Relaxed structures from a DFT study of F on Sb's site in Al4Sb3As (P-43m)

They can include metastable forms and reference structures, such as a clean host or a free molecule. Learned potentials proposed many of the starting structures, and made any amorphous part.

A periodic cell (Al24As6FSb17, charge +2), relaxed in r2SCAN+rVV10 with forces of up to 0.24 eV/Å left:
48
Lattice="-6.0351 -6.0351 6.0351 -6.0351 6.0351 6.0351 -6.0351 0 -12.0703" pbc="T T T"
Al -7.773 1.136 -7.141
Sb -9.065 -3.007 -6.095
As -12.012 -0.038 -6.065
Sb -9.07 3.073 -5.973
As -6.031 -0.064 -5.939
Al -10.846 -4.377 -4.718
Al -13.307 -1.683 -4.732
Al -10.664 1.444 -4.574
Al -7.502 -1.552 -4.537
Al -4.684 1.481 -4.496
F -12.067 -3.052 -4.17
Sb -14.894 -0.203 -3.08
Sb -9.084 -0.026 -3.042
Sb -3.066 -0.029 -3.046
Sb -12.091 3.017 -3.004
Sb -6.123 3.075 -2.953
Sb -6.044 -3.038 -2.932
Al -13.541 1.414 -1.481
Al -10.645 4.587 -1.451
Al -4.585 -1.447 -1.406
Al -7.512 1.424 -1.409
Al -10.404 -1.139 -1.068
As -6.044 -0.005 0.016
Sb -9.076 3.024 -0.003
Sb -9.086 -3.077 0.07
As -12.162 0.073 0.114
Al -4.627 1.497 1.429
Al -7.494 4.575 1.443
Al -7.442 -1.479 1.465
Al -10.607 1.49 1.512
Al -13.637 -1.344 1.571
Sb -2.967 0.036 2.909
Sb -5.96 -3.086 2.988
Sb -9.037 -0.033 3.013
Sb -15.321 0.198 3.015
Sb -6.058 3.018 3.042
Al -7.501 -4.622 4.506
Al -4.545 -1.422 4.504
Al -10.626 -1.423 4.61
Al -13.553 1.418 4.607
Al -7.49 1.416 4.597
As -6.052 -6.025 5.978
Sb -9.046 -3.065 5.973
Sb -9.047 2.991 6.041
As -12.081 -0.011 6.054
Al -7.438 4.553 7.43
Al -10.519 1.335 7.484
Al -10.596 -1.44 10.58

A periodic cell (Al24As6FSb17), relaxed in r2SCAN+rVV10 with forces of up to 0.12 eV/Å left:
48
Lattice="-6.0351 -6.0351 6.0351 -6.0351 6.0351 6.0351 -6.0351 0 -12.0703" pbc="T T T"
Sb -8.785 0.237 -9.103
Al -10.416 -1.326 -7.612
Al -7.302 1.668 -7.312
Sb -9.051 -3.033 -6.128
As -6.052 0.001 -5.975
Sb -9.102 3.035 -5.954
Al -11.08 -4.09 -4.708
Al -13.017 -1.952 -4.731
Al -13.429 4.638 -4.651
Al -7.546 -1.5 -4.584
Al -10.653 1.368 -4.573
Al -4.629 1.446 -4.51
Sb -14.793 -0.302 -3.169
Sb -3.016 -0.048 -3.051
Sb -9.253 -0.222 -2.957
Sb -12.074 3.014 -3.034
Sb -6.182 3.032 -3.015
F -12.072 -3.019 -1.64
Al -16.575 -1.428 -1.513
Al -7.585 1.337 -1.466
Al -13.537 1.374 -1.522
Al -10.655 4.644 -1.482
Al -4.565 -1.482 -1.438
Al -10.835 -1.665 -1.234
Sb -9.082 3.021 -0.059
As -6.008 -0.002 -0.012
Sb -9.041 -3.058 0.096
As -12.16 -0.011 0.056
Al -10.625 1.45 1.432
Al -4.513 1.492 1.383
Al -7.471 4.547 1.401
Al -7.402 -1.469 1.457
Al -13.723 -1.302 1.551
Sb -5.855 -3.043 2.961
Sb -9.034 -0.016 2.985
Sb -15.392 0.306 2.963
Sb -12.081 3.002 3.029
Sb -6.002 3.004 2.993
Al -7.445 -4.599 4.467
Al -10.645 -1.463 4.543
Al -13.574 1.438 4.58
Al -7.445 1.412 4.573
Sb -8.994 -3.021 5.918
As -5.953 -0.077 5.954
As -12.064 -0.012 6.007
Sb -8.992 3.005 6.042
Al -10.456 1.298 7.463
As -12.021 0.053 11.972

A periodic cell (Al24As6FSb17, charge -1, atomic moments summing to 0.4 μB), relaxed in r2SCAN+rVV10 with forces of up to 0.21 eV/Å left:
48
Lattice="-6.0351 -6.0351 6.0351 -6.0351 6.0351 6.0351 -6.0351 0 -12.0703" pbc="T T T"
Sb -8.823 0.107 -8.97
Al -6.781 1.72 -7.761
Al -10.524 -1.405 -7.49
Al -10.555 4.511 -7.418
Sb -8.861 2.9 -6.15
As -6 -0.022 -6.048
As -12.039 5.967 -5.992
Sb -9.24 -3.086 -5.864
Al -7.564 -1.429 -4.61
Al -13.435 -1.206 -4.561
Al -10.529 1.446 -4.607
Al -4.553 1.399 -4.577
Al -13.529 4.545 -4.574
Al -10.945 -4.625 -4.228
F -12.19 -1.617 -3.336
Sb -2.966 -0.007 -2.983
Sb -6.049 2.938 -2.982
Sb -12.077 2.958 -2.995
Sb -9.221 -0.185 -2.942
Al -11.156 -1.869 -1.681
Al -4.592 -1.49 -1.48
Al -7.544 1.317 -1.46
Al -13.619 1.462 -1.361
Al -10.607 4.505 -1.397
Sb -9.161 -3.034 -0.1
As -12.134 -0.103 -0.069
As -6.001 -0.034 0.007
Sb -9.034 2.928 0.034
Al -13.541 -1.492 1.45
Al -7.533 -1.488 1.38
Al -10.672 1.346 1.4
Al -7.469 4.557 1.448
Al -4.492 1.389 1.491
Sb -6.018 -2.973 3.006
Sb -15.113 -0.069 3.044
Sb -9.087 -0.061 3.004
Sb -12.099 2.987 2.958
Sb -5.984 3.005 2.995
Al -7.497 1.457 4.515
Al -7.395 -4.602 4.625
Al -10.583 -1.534 4.645
Al -13.545 1.42 4.575
As -12.075 -0.029 6.017
As -5.988 0.083 5.952
Sb -9.066 2.984 6.019
Sb -8.896 -3.014 6.155
Al -10.665 1.443 7.468
Sb -9.119 0.033 9.08

A periodic cell (Al24As6FSb17, charge +1, atomic moments summing to 0.3 μB), relaxed in r2SCAN+rVV10 with forces of up to 0.15 eV/Å left:
48
Lattice="-6.0351 -6.0351 6.0351 -6.0351 6.0351 6.0351 -6.0351 0 -12.0703" pbc="T T T"
Sb -8.914 0.132 -9.075
Al -10.529 -1.385 -7.555
Al -7.434 1.493 -7.305
Sb -9.04 -3.008 -6.095
As -12.006 -0.03 -6.062
As -6.043 -0.019 -5.94
Sb -9.069 3.05 -5.95
Al -10.824 -4.379 -4.717
Al -13.304 -1.677 -4.723
Al -13.485 4.593 -4.6
Al -7.533 -1.489 -4.535
Al -10.632 1.407 -4.545
Al -4.643 1.467 -4.497
F -12.067 -3.044 -4.27
Sb -14.9 -0.202 -3.066
Sb -6.054 -3.034 -2.97
Sb -9.193 -0.14 -2.952
Sb -3.043 -0.032 -3.014
Sb -12.079 3.015 -3.007
Sb -6.16 3.035 -2.969
Al -16.622 -1.457 -1.462
Al -13.516 1.399 -1.465
Al -4.594 -1.465 -1.407
Al -7.565 1.375 -1.419
Al -10.664 4.604 -1.427
Al -10.786 -1.536 -1.279
As -6.04 -0.003 0.019
Sb -9.08 3.021 -0.004
Sb -9.092 -3.04 0.076
As -12.142 0.017 0.094
Al -4.588 1.468 1.443
Al -7.492 4.569 1.45
Al -7.451 -1.465 1.471
Al -10.616 1.456 1.485
Al -13.658 -1.328 1.564
Sb -5.938 -3.051 3.004
Sb -9.052 -0.031 3.033
Sb -15.319 0.207 3.04
Sb -6.043 3.005 3.038
Al -7.481 -4.6 4.524
Al -10.663 -1.45 4.599
Al -7.49 1.425 4.612
Al -13.563 1.453 4.628
As -6.044 -6.025 5.986
Sb -9.054 -3.052 5.978
As -12.086 -0.007 6.052
Sb -9.043 3.006 6.067
Al -10.525 1.337 7.496

A periodic cell (Al24As6FSb17, charge -1, atomic moments summing to 0.3 μB), relaxed in r2SCAN+rVV10 with forces of up to 0.25 eV/Å left:
48
Lattice="-6.0351 -6.0351 6.0351 -6.0351 6.0351 6.0351 -6.0351 0 -12.0703" pbc="T T T"
Sb -8.898 0.111 -9.082
Al -7.015 1.673 -7.778
Al -10.482 -1.402 -7.536
As -6.058 0.026 -6.078
Sb -8.932 2.941 -6.137
Sb -9.197 -3.103 -5.969
Al -13.071 -1.872 -4.681
Al -7.562 -1.469 -4.656
Al -10.59 1.436 -4.645
Al -4.631 1.423 -4.568
Al -11.322 -4.196 -4.368
Sb -14.837 -0.252 -3.115
Sb -6.073 -2.988 -3.02
Sb -9.209 -0.148 -2.994
Sb -3.033 -0.048 -3.049
Sb -12.069 3.004 -3.036
Sb -6.133 3.015 -3.029
F -11.976 -2.776 -1.581
Al -13.579 1.431 -1.457
Al -7.556 1.356 -1.472
Al -10.627 4.608 -1.466
Al -4.584 -1.478 -1.432
Al -16.565 -1.432 -1.434
Al -10.732 -1.502 -1.192
As -6.026 -0.008 0.002
Sb -9.059 3.001 -0.032
Sb -9.018 -3.056 0.074
As -12.141 0.056 0.098
Al -4.539 1.452 1.423
Al -7.468 4.552 1.416
Al -7.405 -1.491 1.474
Al -13.687 -1.379 1.492
Al -10.619 1.479 1.482
Sb -5.902 -3.078 2.999
Sb -9.034 -0.03 3.001
Sb -15.322 0.195 2.961
Sb -5.994 3.029 3.014
Al -7.471 -4.628 4.517
Al -13.564 1.417 4.548
Al -10.635 -1.485 4.565
Al -7.446 1.421 4.565
As -6.027 -6.001 6.014
Sb -9.011 -3.039 5.973
As -12.064 -0.017 6.008
As -5.973 -0.037 5.97
Sb -9.03 2.974 6.027
Al -7.459 4.592 7.434
Al -10.487 1.299 7.484

A periodic cell (Al24As6FSb17, charge -2), relaxed in r2SCAN+rVV10 with forces of up to 0.29 eV/Å left:
48
Lattice="-6.0351 -6.0351 6.0351 -6.0351 6.0351 6.0351 -6.0351 0 -12.0703" pbc="T T T"
Al -7.424 -1.365 -10.622
Sb -8.958 0.139 -9.047
Al -7.485 1.47 -7.242
Sb -9.042 -2.944 -6.097
As -5.989 -0.011 -5.961
As -11.985 -5.887 -5.947
Sb -9.077 3.104 -5.946
Al -7.527 -1.404 -4.567
Al -10.633 1.482 -4.583
Al -10.532 -4.361 -4.404
Al -13.206 -1.34 -4.367
Sb -6.073 -2.992 -2.991
Sb -9.298 -0.186 -3.023
Sb -15.067 0.064 -3.018
Sb -2.976 0.081 -2.992
Sb -12.089 3.041 -3.004
Sb -6.068 2.989 -2.985
Al -11.257 -2.362 -2.918
F -12.358 -3.311 -1.736
Al -4.607 -1.383 -1.472
Al -7.629 1.357 -1.492
Al -10.607 4.612 -1.462
Al -7.518 -4.547 -1.36
Al -16.637 -1.346 -1.414
Al -13.505 1.462 -1.383
Sb -9.272 -2.911 -0.258
As -12.035 -0.032 -0.085
As -6.058 0.048 0
Sb -9.076 3.021 0.019
Al -7.624 -1.467 1.312
Al -10.55 -4.495 1.429
Al -10.742 1.446 1.41
Al -4.557 1.539 1.427
Al -7.479 4.628 1.447
Al -13.44 -1.349 1.451
Sb -6.069 -2.919 2.964
Sb -15.031 0.012 3.042
Sb -9.107 0.02 2.978
Sb -6.018 3.088 3.03
Al -7.526 1.505 4.535
Al -7.433 -4.498 4.641
Al -10.596 -1.465 4.627
Al -4.573 -1.339 4.55
As -6.043 0.118 5.966
Sb -9.047 3.108 6.034
As -12.043 0.033 6.054
Sb -8.907 -2.888 6.16
Al -10.609 1.507 7.5

A periodic cell (Al24As6FSb17, charge -2), relaxed in r2SCAN+rVV10 with forces of up to 0.47 eV/Å left:
48
Lattice="-6.0351 -6.0351 6.0351 -6.0351 6.0351 6.0351 -6.0351 0 -12.0703" pbc="T T T"
Al -7.467 -1.41 -10.588
Sb -8.786 0.237 -8.958
Al -10.51 -1.294 -7.537
Al -10.558 4.51 -7.537
Al -7.009 1.891 -7.38
Sb -9.075 -2.968 -6.045
As -12.023 0.012 -6.017
Sb -9.024 3.016 -5.98
As -6.044 0.01 -5.949
Al -10.653 -4.683 -4.777
Al -10.568 1.423 -4.554
Al -4.542 1.475 -4.58
Al -7.549 -1.397 -4.52
F -11.934 -3.755 -4.082
Al -13.009 -1.448 -4.137
Sb -2.971 0.044 -2.99
Sb -12.074 2.998 -3.003
Sb -6.027 3.025 -2.964
Sb -9.258 -0.183 -2.895
Al -11.538 -1.881 -1.843
Al -4.583 -1.454 -1.478
Al -7.545 1.365 -1.494
Al -7.544 -4.534 -1.396
Al -13.58 1.453 -1.432
Al -10.676 4.588 -1.386
Sb -9.243 -2.925 -0.155
As -12.163 -0.073 -0.049
As -6.004 0.006 -0.01
Sb -9.052 2.996 0.006
Al -7.545 -1.471 1.362
Al -10.665 1.372 1.39
Al -4.452 1.437 1.424
Al -13.578 -1.394 1.527
Al -7.466 4.578 1.466
Sb -5.992 -2.927 2.998
Sb -9.063 -0.011 3.017
Sb -6.002 2.949 2.976
Sb -12.085 2.986 2.99
Sb -15.191 0.062 3.064
Al -7.435 -4.513 4.617
Al -7.463 1.432 4.609
Al -10.537 -1.488 4.688
As -6.026 5.921 5.906
As -12.078 0.009 6.038
Sb -9.045 3.035 6.049
Sb -8.816 -2.904 6.24
Al -10.628 1.452 7.496
Sb -9.038 -0.017 9.015

A periodic cell (Al24As6FSb17, charge -2), relaxed in r2SCAN+rVV10 with forces of up to 0.26 eV/Å left:
48
Lattice="-6.0351 -6.0351 6.0351 -6.0351 6.0351 6.0351 -6.0351 0 -12.0703" pbc="T T T"
Sb -8.805 0.121 -8.955
Al -6.648 1.797 -7.819
Al -10.503 -1.4 -7.481
Al -10.555 4.473 -7.409
Sb -8.862 2.867 -6.152
As -5.99 -0.001 -6.076
As -12.024 5.937 -6.017
Sb -9.285 -3.093 -5.822
Al -7.58 -1.406 -4.626
Al -13.442 -1.187 -4.57
Al -4.524 1.399 -4.604
Al -10.539 1.467 -4.588
Al -13.528 4.555 -4.574
Al -11.065 -4.64 -4.165
F -12.209 -1.575 -3.334
Sb -2.955 -0.015 -2.992
Sb -6.033 2.923 -3.002
Sb -12.098 2.96 -2.979
Sb -9.25 -0.202 -2.928
Al -11.273 -1.919 -1.623
Al -4.585 -1.493 -1.481
Al -7.545 1.304 -1.48
Al -10.596 4.519 -1.416
Al -13.645 1.488 -1.323
Sb -9.127 -3.015 -0.104
As -12.147 -0.07 -0.042
As -5.997 -0.04 0.004
Sb -9.026 2.929 0.018
Al -13.547 -1.507 1.447
Al -7.511 -1.507 1.389
Al -10.677 1.368 1.4
Al -7.458 4.549 1.436
Al -4.479 1.363 1.491
Sb -6.004 -2.972 3.024
Sb -15.105 -0.065 3.016
Sb -9.083 -0.06 2.991
Sb -12.103 3.007 2.952
Sb -5.977 2.989 2.974
Al -7.495 1.456 4.508
Al -7.38 -4.622 4.629
Al -10.575 -1.545 4.633
Al -13.547 1.417 4.566
As -12.066 -0.032 6.006
As -5.986 0.094 5.952
Sb -9.063 2.978 6.025
Sb -8.89 -3.023 6.155
Al -10.663 1.436 7.476
Sb -9.123 0.03 9.098

A periodic cell (Al48As12FSb35, charge +2), relaxed in r2SCAN+rVV10 with forces of up to 0.14 eV/Å left:
96
Lattice="6.0351 12.0703 6.0351 6.0351 6.0351 -12.0703 -6.0351 12.0703 -6.0351" pbc="T T T"
Al 1.235 19.782 -16.794
Sb 2.825 18.283 -15.141
Al 1.467 16.64 -13.557
Al 4.591 25.59 -13.506
As 0.038 12.059 -12.059
Sb -3 15.076 -12.075
Sb 3.042 15.088 -12.082
As 5.997 18.118 -12.099
As 0.059 18.03 -12.003
Sb 3.007 21.072 -12.027
Al 4.798 10.398 -10.755
Al 1.567 13.426 -10.62
Al 7.454 13.541 -10.634
Al -1.42 16.562 -10.57
Al 4.585 16.668 -10.628
Al 4.606 22.707 -10.598
Al 1.43 19.545 -10.54
F 6.048 9.039 -10.221
Sb 0.003 9.055 -9.053
Sb 3.223 11.889 -9.092
Sb 6.033 15.103 -9.053
Sb 6.048 27.144 -9.067
Sb 0.077 14.996 -9.027
Sb 3.026 18.09 -9.029
Sb 0.01 21.125 -8.992
Sb 6.046 21.112 -9.047
Sb 3.037 24.146 -9.031
Al 1.465 10.627 -7.52
Al -1.447 13.479 -7.476
Al 4.593 13.523 -7.507
Al 1.45 16.642 -7.463
Al 7.486 16.67 -7.49
Al 4.592 19.554 -7.471
Al 1.471 22.705 -7.454
Al 7.501 22.706 -7.497
Al 4.625 25.583 -7.47
Al 4.352 7.173 -7.151
Al 7.735 10.933 -7.138
Sb -3.008 15.126 -6.073
Sb 9.063 21.078 -6.082
As 0.018 6.064 -6.041
Sb 3.047 9.117 -6.008
As 0.013 12.055 -6.031
Sb 3.027 15.069 -6.034
Sb 9.057 15.103 -6.045
As 0.001 18.1 -6.022
As 6.045 18.102 -6.031
Sb 3.027 21.121 -6.024
As 6.007 12.145 -5.942
Al 1.427 7.516 -4.578
Al -1.543 10.704 -4.586
Al 1.451 13.512 -4.588
Al -1.424 16.637 -4.586
Al 10.667 16.641 -4.615
Al 4.591 16.659 -4.591
Al 1.452 19.558 -4.58
Al 7.469 19.575 -4.599
Al 4.602 22.693 -4.595
Al 4.616 10.631 -4.499
Al 7.526 13.585 -4.516
Sb 3.048 6.05 -3.063
Sb 9.093 18.117 -3.072
Sb -0.051 9.11 -3.024
Sb 3.016 12.09 -2.995
Sb 0.011 15.085 -3.013
Sb 6.04 15.131 -2.986
Sb 3.024 18.111 -3.023
Sb -0.013 21.124 -3.021
Sb 3.02 24.137 -3.035
Al 1.483 4.603 -1.522
Al -1.442 7.466 -1.458
Al -1.477 13.52 -1.497
Al 1.462 16.66 -1.452
Al 1.449 22.705 -1.46
Al 4.58 7.463 -1.431
Al 1.434 10.632 -1.446
Al 4.601 13.529 -1.431
Al 7.512 16.681 -1.424
Al 4.585 19.565 -1.449
As 0.051 6.004 -0.03
Sb 3.003 9.042 -0.015
As 6.039 12.067 0.004
Sb 3.02 15.094 -0.002
As -0.001 18.094 -0.008
Sb 3.005 21.137 -0.006
Al 4.582 10.608 1.425
Al 1.425 13.525 1.411
Al 7.486 13.515 1.437
Al 4.605 16.663 1.424
Al 1.456 19.546 1.432
Sb 2.995 6.031 2.979
Sb 2.983 12.049 2.955
Sb 6.041 15.092 2.991
Sb 3.034 18.102 2.995
Al 4.554 13.494 4.49
As 5.994 12.105 5.99

A periodic cell (Al48As12FSb35), relaxed in r2SCAN+rVV10:
96
Lattice="6.0351 12.0703 6.0351 6.0351 6.0351 -12.0703 -6.0351 12.0703 -6.0351" pbc="T T T"
Al 0.98 20.023 -16.743
Sb 2.763 18.373 -15.21
Sb 0.019 15.115 -15.103
Al 1.489 16.711 -13.567
Al 4.509 19.542 -13.565
Al 4.47 25.503 -13.515
Sb 3.064 9.047 -12.11
As 0.041 12.066 -12.066
Sb -2.981 15.105 -12.078
Sb 3.03 15.101 -12.092
As 5.969 18.109 -12.088
As 6.016 24.14 -12.075
As 0.087 18.117 -12.025
Sb 3.038 21.088 -11.993
Al 5.062 10.145 -10.7
Al 1.6 13.404 -10.613
Al 7.45 13.457 -10.613
Al -1.383 16.632 -10.622
Al 4.577 16.646 -10.6
Al 4.604 22.708 -10.589
Al 1.496 19.529 -10.515
Sb 3.284 11.814 -9.166
Sb 0.036 9.062 -9.059
Sb 0.077 15.01 -9.06
Sb 3.245 6.238 -9.005
Sb 8.841 11.883 -8.978
Sb 6.025 15.059 -9.043
Sb 3.039 18.064 -8.96
Sb 0.009 21.127 -9.009
Sb 6.051 21.118 -9.031
Sb 3.04 24.158 -9.024
F 6.051 9.059 -7.648
Al 1.505 10.658 -7.527
Al -1.461 13.503 -7.49
Al 4.571 13.45 -7.509
Al 7.475 16.647 -7.488
Al 1.466 22.704 -7.462
Al 7.525 22.709 -7.49
Al 4.637 25.608 -7.477
Al 1.431 16.612 -7.424
Al 4.615 19.552 -7.436
Al 4.807 7.698 -7.295
Al 7.281 10.421 -7.274
As 0.026 6.069 -6.055
Sb -3.027 9.085 -6.058
As 0.011 12.078 -6.051
Sb -3.046 15.094 -6.068
Sb 3.016 9.123 -5.986
As 5.996 12.075 -5.955
Sb 3.04 15.041 -6.016
Sb 9.053 15.11 -6.015
As -0.034 18.083 -5.998
As 6.082 18.107 -5.998
Sb 3.016 21.118 -6.014
Al 1.423 7.532 -4.585
Al -1.573 10.759 -4.59
Al 1.431 13.519 -4.565
Al 7.503 13.537 -4.554
Al -1.521 16.64 -4.564
Al 4.614 16.648 -4.582
Al 10.656 16.713 -4.603
Al 1.429 19.548 -4.572
Al 7.56 19.577 -4.58
Al 4.611 22.689 -4.595
Al 4.558 10.658 -4.481
Sb -3.006 6.058 -3.051
Sb 3.054 6.06 -3.079
Sb -0.073 9.131 -3.036
Sb -0.029 15.095 -3.009
Sb 6.114 15.161 -2.977
Sb 3.023 18.102 -3.024
Sb -0.082 21.07 -3.006
Sb 3.008 24.12 -3.037
Sb 3.003 12.119 -2.938
Al 1.499 4.618 -1.52
Al 1.44 16.663 -1.452
Al 7.621 16.782 -1.453
Al 4.595 19.578 -1.464
Al 1.4 22.694 -1.468
Al -1.436 7.473 -1.45
Al 4.583 7.469 -1.435
Al 1.417 10.621 -1.418
Al 4.629 13.574 -1.421
As 0.029 5.983 -0.041
Sb 2.984 9.007 0.008
As 6.043 12.073 0.01
Sb 3.013 15.111 0.007
Al 4.571 10.596 1.419
Al 1.408 13.523 1.407
Al 7.497 13.535 1.436
Al 4.611 16.677 1.427
Al 1.445 19.575 1.422
Sb 2.964 12.038 2.943
Sb 6.039 15.096 2.995
Al 4.53 13.488 4.487
As 5.999 12.129 5.977

A periodic cell (Al48As12FSb35, charge -2), relaxed in r2SCAN+rVV10 with forces of up to 0.14 eV/Å left:
96
Lattice="6.0351 12.0703 6.0351 6.0351 6.0351 -12.0703 -6.0351 12.0703 -6.0351" pbc="T T T"
As 0.057 18.167 -18.024
Al 1.517 19.7 -16.498
Al 4.376 25.405 -13.566
Al 1.469 16.647 -13.535
Al 4.546 19.559 -13.432
Sb 2.809 21.206 -12.344
Sb 3.022 15.085 -12.063
As 5.95 24.085 -12.099
As 0.046 18.055 -12.009
As 6.044 18.097 -12.037
Sb 3.162 9.152 -11.942
Al 1.535 19.614 -10.672
Al 4.447 22.576 -10.734
Al 7.421 25.545 -10.663
Al 1.468 13.495 -10.619
Al -1.431 16.62 -10.602
Al 4.599 16.646 -10.592
Al 7.479 19.548 -10.584
Al 4.877 10.711 -10.427
Sb 0.006 9.05 -9.05
Sb 8.773 11.781 -9.072
Sb 6.007 21.143 -9.054
Sb 2.986 24.123 -9.106
Sb 9.023 24.139 -9.075
Sb 6.032 27.141 -9.058
Sb 3.136 6.119 -9.03
Al 6.796 9.646 -9.028
Sb 3.042 12.092 -9.037
Sb 6.029 15.048 -9.042
Sb 0.025 15.06 -9.048
Sb 3.018 18.117 -9.047
Sb 9.074 18.128 -9.003
F 5.747 8.749 -7.773
Al 1.463 10.638 -7.498
Al -1.444 13.48 -7.517
Al 7.481 16.636 -7.485
Al 1.438 16.681 -7.476
Al 4.603 19.541 -7.47
Al 1.436 22.687 -7.507
Al 4.571 25.545 -7.519
Al 4.597 13.498 -7.388
Al 10.645 19.578 -7.41
Al 7.526 22.66 -7.445
Al 4.605 7.491 -7.252
As 6.072 12.001 -6.125
Sb -2.978 15.063 -6.098
As 0.013 6.042 -6.029
Sb 2.979 9.101 -5.956
As 0.008 12.068 -6.044
Sb 3.008 15.13 -6.026
Sb 9.024 15.053 -6.02
As -0.01 18.132 -6.041
As 6.08 18.122 -6.008
Sb 3.003 21.114 -6.039
As 6.038 24.128 -6.041
Sb 3.03 27.139 -6.041
Al 1.439 7.484 -4.554
Al -1.441 10.608 -4.606
Al 4.623 10.736 -4.61
Al 1.437 13.548 -4.577
Al 7.367 13.467 -4.634
Al -1.494 16.69 -4.619
Al 4.597 16.678 -4.572
Al 10.645 16.657 -4.61
Al 1.419 19.57 -4.569
Al 7.555 19.601 -4.584
Al 4.583 22.678 -4.598
Sb 6.029 9.064 -3.064
Sb -0.001 3.023 -3.012
Sb 3.035 6.027 -3.022
Sb 0.004 9.076 -3.016
Sb -2.959 12.038 -3.011
Sb 3.008 12.096 -3.001
Sb -0.07 15.075 -3.029
Sb 6.07 15.128 -2.997
Sb 2.998 18.107 -3.011
Sb -0.112 21.045 -2.967
Sb 2.982 24.091 -3.021
Al -1.47 7.509 -1.491
Al 4.596 7.516 -1.464
Al 1.398 16.635 -1.473
Al 1.457 4.599 -1.445
Al 1.451 10.644 -1.429
Al 4.587 13.551 -1.44
Al 7.543 16.706 -1.449
Al 4.58 19.55 -1.449
Al 1.379 22.671 -1.416
As -0.004 6.101 -0.082
Sb 3.023 9.068 0.008
As 6.03 12.068 0.001
Sb 2.989 15.096 0.008
Sb 2.994 21.103 0.001
Al 1.464 7.453 1.427
Al 7.476 13.515 1.448
Al 4.582 16.657 1.444
Al 4.583 10.629 1.469

A periodic cell (Al48As12FSb35, charge -1, atomic moments summing to 0.4 μB), relaxed in r2SCAN+rVV10:
96
Lattice="6.0351 12.0703 6.0351 6.0351 6.0351 -12.0703 -6.0351 12.0703 -6.0351" pbc="T T T"
Al 1.101 19.526 -16.296
Sb 0.02 15.086 -15.076
Sb 3.018 18.104 -15.07
Al 1.495 16.637 -13.486
Al 4.561 19.551 -13.472
Al 4.486 25.478 -13.525
Sb 2.922 21.158 -12.155
As 0.01 12.054 -12.062
Sb -2.977 15.094 -12.071
As 0.08 18.137 -12.091
As 6.024 24.119 -12.068
Sb 3.036 15.066 -12.038
As 6.037 18.106 -12.038
As 6.035 30.134 -12.034
Sb 3.179 9.105 -11.942
Al -1.421 16.718 -10.654
Al 4.554 22.658 -10.653
Al 4.668 10.892 -10.578
Al 1.389 13.551 -10.596
Al 4.592 16.656 -10.586
Al 1.51 19.545 -10.607
Al 7.498 19.554 -10.596
Al 7.474 25.574 -10.62
F 5.903 10.493 -9.349
Sb 0.008 21.119 -9.061
Sb 3.01 24.12 -9.061
Sb 3.265 6.201 -8.966
Sb 0.037 9.053 -9.038
Sb 8.872 11.884 -8.959
Sb 2.955 12.139 -9.014
Sb -0.074 15.113 -9.003
Sb 6.049 15.086 -9.029
Sb 3.038 18.103 -8.991
Sb 9.073 18.12 -9.013
Sb 6.059 21.141 -9.022
Al 5.31 7.796 -7.766
Al 6.946 10.235 -7.712
Al 7.498 16.655 -7.455
Al 1.451 22.675 -7.475
Al 4.601 25.57 -7.497
Al 1.481 10.6 -7.431
Al -1.557 13.543 -7.389
Al 4.568 13.541 -7.444
Al 1.425 16.658 -7.446
Al 4.628 19.557 -7.436
Al 10.666 19.55 -7.436
Al 7.569 22.685 -7.424
Sb 3.198 8.98 -6.203
As 0.055 6.028 -6.053
As 5.982 11.991 -6.089
Sb -3.005 9.037 -6.024
As 0.005 12.098 -6.031
Sb 3.023 15.12 -5.99
Sb 9.043 15.051 -6.021
As -0.05 18.083 -6
As 6.105 18.136 -5.981
Sb 3.014 21.109 -6.003
Sb -3.216 15.008 -5.835
Al 1.545 7.512 -4.672
Al 4.545 10.6 -4.601
Al -1.447 10.653 -4.598
Al 7.455 13.444 -4.641
Al 1.445 13.533 -4.553
Al 10.597 16.642 -4.571
Al 4.631 16.678 -4.557
Al 1.425 19.53 -4.567
Al 4.599 22.683 -4.562
Al -1.54 16.638 -4.549
Al 7.603 19.56 -4.515
Sb 0.063 9.089 -3.08
Sb 0.021 3.016 -3.007
Sb -2.992 6.036 -3.026
Sb 3.023 6.043 -3.012
Sb 3.04 12.088 -2.997
Sb -0.033 15.084 -2.995
Sb 6.124 15.109 -3.023
Sb 3.03 18.108 -2.998
Sb -0.056 21.06 -2.986
Sb 3.005 24.119 -2.993
Al -1.423 7.543 -1.507
Al 7.622 16.735 -1.486
Al 1.473 4.57 -1.416
Al 4.594 7.495 -1.439
Al 1.459 10.64 -1.429
Al 4.635 13.552 -1.447
Al 1.445 16.646 -1.445
Al 4.617 19.551 -1.439
Al 1.423 22.65 -1.429
As 0.045 6.138 -0.068
Sb 3.033 9.071 0.026
As 6.059 12.078 0.014
Sb 3.033 15.09 0.009
Al 4.629 16.66 1.44
Al 1.499 7.477 1.488
Al 4.608 10.636 1.474
Al 7.512 13.527 1.454
